[r²SCAN+rVV10] otherwise H-terminated Ge(001)-(2×1), reaction SnH4(g) → SnH3* + H* (dissociative adsorption) at the two atoms of one dimer (bare Ge and bare Ge), periodic surface cell, 2.56 nm²: R(Sn-Ge) in the transition-state geometry, new bond = 3.16 Å, R(H-Ge) in the transition-state geometry, new bond = 1.68 Å, TS bond length of the Sn–H bond that is cleaved = 1.96 Å, lower bound on the imaginary frequency of the transition state = 85 cm^-1